Calculated properties

- tetragonal (P42/nmc) Hf0.75Zr0.25O2 with Al on 6.25% of the cation sites and compensating vacancies on 1.56% of the O sites, stress-free, one quasi-random Hf23Zr7Al2O63 cell: DFT (LDA) (remark: not checked against measurements; the tetragonal cell is distorted, and is tetragonal only on average) shortest edge of the pseudocubic cell 5.008 Å, middle edge of the pseudocubic cell 5.011 Å, longest edge of the pseudocubic cell 5.103 Å
- Sr:Hf0.5Zr0.5O2 in the antipolar Pbca phase, 3.12 cation% Sr, with compensating V_O on 1.56% of O sites, +3% biaxial strain relative to the polar phase's (001) plane, lowest-energy orientation for this phase, one Zr16Hf15SrO63 SQS cell: DFT (LDA) (remark: not checked against measurements) shortest edge of the pseudocubic cell 4.857 Å, middle edge of the pseudocubic cell 5.153 Å, longest edge of the pseudocubic cell 5.364 Å
- antipolar orthorhombic (Pbca) Hf0.5Zr0.5O2 with Mg on 6.25% of the cation sites and W on 6.25% of the cation sites, stress-free, one quasi-random Hf14Zr14Mg2W2O64 cell: r2SCAN+rVV10 (remark: not checked against measurements) shortest edge of the pseudocubic cell 4.991 Å, middle edge of the pseudocubic cell 5.053 Å, longest edge of the pseudocubic cell 5.217 Å
- polar orthorhombic (Pca21) HfO2 with La on 6.25% of the cation sites and compensating vacancies on 1.56% of the O sites, clamped to the polar phase's (111) plane at +2% biaxial strain, in its own lowest orientation, one quasi-random Hf30La2O63 cell: DFT-r2SCAN (remark: not checked against measurements) shortest edge of the pseudocubic cell 5.102 Å, middle edge of the pseudocubic cell 5.137 Å, longest edge of the pseudocubic cell 5.328 Å
- tetragonal P42/nmc HfO2 with N occupying 3.12% of anion sites and compensating V_O on 1.56% of O sites, in-plane lattice fixed to that of the (001)-oriented polar phase under 0% biaxial strain, own lowest-energy orientation, Hf32O61N2 supercell: DFT (LDA) (remark: not checked against measurements; the tetragonal cell is distorted, and is tetragonal only on average) shortest edge of the pseudocubic cell 4.980 Å, middle edge of the pseudocubic cell 5.036 Å, longest edge of the pseudocubic cell 5.178 Å
- Pbca ZrO2 with 6.25% Al on the cation sublattice, charge-compensating vacancies on 1.56% of O sites and plane-by-plane dopant filling of adjacent cation planes perpendicular to the polar phase's b axis, no applied stress or strain, modeled with a Zr30Al2O63 cell: DFT-PBEsol (remark: not checked against measurements) shortest edge of the pseudocubic cell 5.010 Å, middle edge of the pseudocubic cell 5.057 Å, longest edge of the pseudocubic cell 5.222 Å
- tetragonal (P42/nmc) ZrO2 co-doped with 6.25 at.% Ge and 6.25 at.% Ce (cation basis), fully relaxed Zr28Ge2Ce2O64 supercell, one special quasi-random structure: DFT-r2SCAN (remark: not checked against measurements) shortest edge of the pseudocubic cell 5.113 Å, middle edge of the pseudocubic cell 5.148 Å, longest edge of the pseudocubic cell 5.150 Å
- antipolar orthorhombic (Pbca) Hf0.5Zr0.5O2 with Ga on 9.38% of the cation sites and P on 9.38% of the cation sites, stress-free, one quasi-random Hf13Zr13Ga3P3O64 cell: DFT (LDA) (remark: not checked against measurements) shortest edge of the pseudocubic cell 4.928 Å, middle edge of the pseudocubic cell 5.059 Å, longest edge of the pseudocubic cell 5.156 Å
- t-phase ZrO2 (P42/nmc) doped with 3.12% Al (cation-site basis) and 1.56% H (anion-site basis), fully relaxed Zr31AlO63H supercell, one special quasi-random structure: r2SCAN+rVV10 (remark: not checked against measurements) shortest edge of the pseudocubic cell 5.070 Å, middle edge of the pseudocubic cell 5.070 Å, longest edge of the pseudocubic cell 5.191 Å
- antipolar Pbca phase of ZrO2 with uncompensated oxygen vacancies at 3.12% of the oxygen sites, in-plane lattice fixed to that of the (111)-oriented polar phase under 0% biaxial strain, own lowest-energy orientation, Zr32O62 supercell: DFT-r2SCAN (remark: not checked against measurements) shortest edge of the pseudocubic cell 5.057 Å, middle edge of the pseudocubic cell 5.081 Å, longest edge of the pseudocubic cell 5.275 Å
- Sc-V co-doped m-HfO2 (P21/c), 9.38 cat% Sc and 9.38 cat% V, fully relaxed Hf26Sc3V3O64 supercell, one special quasi-random structure: r2SCAN+rVV10 (remark: not checked against measurements) shortest edge of the pseudocubic cell 5.066 Å, middle edge of the pseudocubic cell 5.116 Å, longest edge of the pseudocubic cell 5.296 Å
- antipolar Pbca phase of ZrO2 with Zn and Mo substituted on 6.25% and 6.25% of the cation sites, respectively, fully relaxed Zr28Zn2Mo2O64 supercell, one special quasi-random structure: DFT-PBEsol (remark: not checked against measurements) shortest edge of the pseudocubic cell 5.001 Å, middle edge of the pseudocubic cell 5.061 Å, longest edge of the pseudocubic cell 5.225 Å
- P42/nmc tetragonal Hf0.5Zr0.5O2, Li on 6.25% of cation sites, compensating O vacancies on 4.69% of O sites, fully relaxed Hf15Zr15Li2O61 supercell, one special quasi-random structure: DFT-HSE06 (remark: not checked against measurements; the tetragonal cell is distorted, and is tetragonal only on average; nearer to cubic than to tetragonal) shortest edge of the pseudocubic cell 5.096 Å, middle edge of the pseudocubic cell 5.101 Å, longest edge of the pseudocubic cell 5.126 Å
- La/Ta co-substituted Pca2₁ HfO2 (La on 6.25% of cation sites, Ta on 6.25% of cation sites), -2% biaxial strain relative to the polar phase's (001) plane, lowest-energy orientation for this phase, one Hf28La2Ta2O64 SQS cell: r2SCAN+rVV10 (remark: not checked against measurements) shortest edge of the pseudocubic cell 4.957 Å, middle edge of the pseudocubic cell 5.150 Å, longest edge of the pseudocubic cell 5.277 Å
- monoclinic (P21/c) Hf0.5Zr0.5O2 with Sc on 12.5% of the cation sites and W on 6.25% of the cation sites, stress-free, one quasi-random Hf13Zr13Sc4W2O64 cell: r2SCAN+rVV10 (remark: not checked against measurements) shortest edge of the pseudocubic cell 5.089 Å, middle edge of the pseudocubic cell 5.189 Å, longest edge of the pseudocubic cell 5.248 Å
- monoclinic (P21/c) ZrO2 with Sn on 6.25% of the cation sites, clamped to the polar phase's (001) plane at -2% biaxial strain, in its own lowest orientation, one quasi-random Zr30Sn2O64 cell: DFT-r2SCAN (remark: not checked against measurements) shortest edge of the pseudocubic cell 4.966 Å, middle edge of the pseudocubic cell 5.191 Å, longest edge of the pseudocubic cell 5.398 Å
- Ba:Hf0.75Zr0.25O2 in the antipolar Pbca phase, 3.12 cation% Ba, with compensating V_O on 1.56% of O sites, fully relaxed Hf23Zr8BaO63 supercell, one special quasi-random structure: DFT-r2SCAN (remark: not checked against measurements) shortest edge of the pseudocubic cell 5.021 Å, middle edge of the pseudocubic cell 5.105 Å, longest edge of the pseudocubic cell 5.266 Å
- Pbcn-phase Hf0.5Zr0.5O2 with Ba and Ta substituting 3.12% and 6.25% of the cations, respectively, fully relaxed Zr15Hf14Ta2BaO64 supercell, one special quasi-random structure: r2SCAN+rVV10 (remark: not checked against measurements) shortest edge of the pseudocubic cell 4.968 Å, middle edge of the pseudocubic cell 5.211 Å, longest edge of the pseudocubic cell 5.699 Å
- Sr:Hf0.5Zr0.5O2, tetragonal P42/nmc, 3.12% cation-site substitution with 1.56% compensating and 3.12% additional uncompensated O-site vacancies, fully relaxed Zr16Hf15SrO61 supercell, one special quasi-random structure: r2SCAN+rVV10 (remark: not checked against measurements; the tetragonal cell is distorted, and is tetragonal only on average) shortest edge of the pseudocubic cell 5.091 Å, middle edge of the pseudocubic cell 5.094 Å, longest edge of the pseudocubic cell 5.148 Å
- Pca2₁ HfO2 with 12.5% La on cation sites, compensated by vacancies on 3.12% of O sites, +2% biaxial strain relative to the polar phase's (001) plane, lowest-energy orientation for this phase, one Hf28La4O62 SQS cell: DFT-PBEsol (remark: not checked against measurements) shortest edge of the pseudocubic cell 5.040 Å, middle edge of the pseudocubic cell 5.193 Å, longest edge of the pseudocubic cell 5.366 Å
- antipolar Pbca phase of HfO2 with uncompensated oxygen vacancies at 3.12% of the oxygen sites, in-plane lattice fixed to that of the (111)-oriented polar phase under 0% biaxial strain, own lowest-energy orientation, Hf32O62 supercell: DFT-PBEsol (remark: not checked against measurements) shortest edge of the pseudocubic cell 4.999 Å, middle edge of the pseudocubic cell 5.025 Å, longest edge of the pseudocubic cell 5.222 Å
- Pca2₁ Hf0.5Zr0.5O2 with 6.25% Ca on cation sites, compensated by vacancies on 3.12% of O sites, +2% biaxial strain relative to the polar phase's (111) plane, lowest-energy orientation for this phase, one Hf15Zr15Ca2O62 SQS cell: DFT-PBEsol (remark: not checked against measurements) shortest edge of the pseudocubic cell 5.083 Å, middle edge of the pseudocubic cell 5.127 Å, longest edge of the pseudocubic cell 5.279 Å
- Pca2₁ HfO2 with 6.25% Ca on cation sites, compensated by vacancies on 3.12% of O sites, -2% biaxial strain relative to the polar phase's (001) plane, lowest-energy orientation for this phase, one Hf30Ca2O62 SQS cell: DFT (LDA) (remark: not checked against measurements) shortest edge of the pseudocubic cell 4.881 Å, middle edge of the pseudocubic cell 5.086 Å, longest edge of the pseudocubic cell 5.218 Å
- tetragonal (P42/nmc) ZrO2 co-doped with 6.25 at.% Zn and 6.25 at.% W (cation basis), fully relaxed Zr28Zn2W2O64 supercell, one special quasi-random structure: DFT (LDA) (remark: not checked against measurements) shortest edge of the pseudocubic cell 5.022 Å, middle edge of the pseudocubic cell 5.026 Å, longest edge of the pseudocubic cell 5.152 Å
- antipolar orthorhombic (Pbca) ZrO2 with Ca on 6.25% of the cation sites and Ta on 12.5% of the cation sites, stress-free, one quasi-random Zr26Ta4Ca2O64 cell: r2SCAN+rVV10 (remark: not checked against measurements) shortest edge of the pseudocubic cell 5.026 Å, middle edge of the pseudocubic cell 5.083 Å, longest edge of the pseudocubic cell 5.254 Å
- Pca2₁ HfO2 with 12.5% Al on cation sites, compensated by vacancies on 3.12% of O sites, -2% biaxial strain relative to the polar phase's (001) plane, lowest-energy orientation for this phase, one Hf28Al4O62 SQS cell: r2SCAN+rVV10 (remark: not checked against measurements) shortest edge of the pseudocubic cell 4.874 Å, middle edge of the pseudocubic cell 5.143 Å, longest edge of the pseudocubic cell 5.279 Å
- antipolar orthorhombic (Pbca) HfO2 with Be on 3.12% of the cation sites and compensating vacancies on 1.56% of the O sites, clamped to the polar phase's (111) plane at 0% biaxial strain, in its own lowest orientation, one quasi-random Hf31BeO63 cell: DFT-r2SCAN (remark: not checked against measurements) shortest edge of the pseudocubic cell 5.027 Å, middle edge of the pseudocubic cell 5.049 Å, longest edge of the pseudocubic cell 5.237 Å
- P42/nmc tetragonal ZrO2, Al on 12.5% of cation sites, compensating O vacancies on 3.12% of O sites, 0% biaxial strain relative to the polar phase's (111) plane, lowest-energy orientation for this phase, one Zr28Al4O62 SQS cell: DFT-r2SCAN (remark: not checked against measurements; the tetragonal cell is distorted, and is tetragonal only on average) shortest edge of the pseudocubic cell 5.060 Å, middle edge of the pseudocubic cell 5.094 Å, longest edge of the pseudocubic cell 5.203 Å
- Mg:Hf0.5Zr0.5O2 in the antipolar Pbca phase, 6.25 cation% Mg, with compensating V_O on 3.12% of O sites, 0% biaxial strain relative to the polar phase's (111) plane, lowest-energy orientation for this phase, one Hf15Zr15Mg2O62 SQS cell: DFT-PBEsol (remark: not checked against measurements) shortest edge of the pseudocubic cell 5.009 Å, middle edge of the pseudocubic cell 5.082 Å, longest edge of the pseudocubic cell 5.210 Å
- oxygen-deficient ferroelectric o-phase ZrO2 (Pca2_1), uncompensated, O-site vacancy fraction 1.56%, in-plane lattice fixed to that of the (111)-oriented polar phase under 0% biaxial strain, own lowest-energy orientation, Zr32O63 supercell: DFT-r2SCAN (remark: not checked against measurements) shortest edge of the pseudocubic cell 5.074 Å, middle edge of the pseudocubic cell 5.090 Å, longest edge of the pseudocubic cell 5.281 Å
- Nd:HfO2 in the antipolar Pbca phase, 6.25 cation% Nd, with compensating V_O on 1.56% of O sites, 0% biaxial strain relative to the polar phase's (001) plane, lowest-energy orientation for this phase, one Hf30Nd2O63 SQS cell: DFT-r2SCAN (remark: not checked against measurements) shortest edge of the pseudocubic cell 5.054 Å, middle edge of the pseudocubic cell 5.094 Å, longest edge of the pseudocubic cell 5.275 Å
- orthorhombic HfO2 (Pbcn, nonpolar) doped with 6.25 cation% Sc and 3.12 anion% H, fully relaxed Hf30Sc2O62H2 supercell, one special quasi-random structure: DFT (LDA) (remark: not checked against measurements) shortest edge of the pseudocubic cell 4.887 Å, middle edge of the pseudocubic cell 5.143 Å, longest edge of the pseudocubic cell 5.628 Å